DFT results

formula & system & method & remark & result \\
\hline
an extra Mo atom in amorphous W64B20N16 & relaxed from the largest voids, mean over sites & RPBE on r2SCAN geometries & the same calculation in r2SCAN missed its lab check; a learned potential made the glass; single hops understate the barrier to diffusion & lowest single-hop migration barrier 2.29 eV; saddle-point solution energy of the lowest-barrier hop vs. bulk Mo 2.85 eV \\
excess Ti atom in non-crystalline Ta₅₀C₂₅N₂₅ & inserted into the largest voids, then relaxed, average over sites & RPBE on r2SCAN geometries & the same calculation in r2SCAN missed its lab check; a learned potential made the glass; a lower path may be missing; the glass settled further at some sites; single hops understate the barrier to diffusion & lowest single-hop migration barrier 2.04 eV; saddle-point solution energy of the lowest-barrier hop vs. bulk Ti 0.84 eV \\